| compound | symmetry | case | functional | average distance between Rh and its 6 nearest neighbours [angstrom] | average distance between Ni and its 6 nearest neighbours [angstrom] |
|---|---|---|---|---|---|
| Cs2NiRhS4 | P2/m | 1 + 1 superlattice | r²SCAN | 2.415 | 2.430 |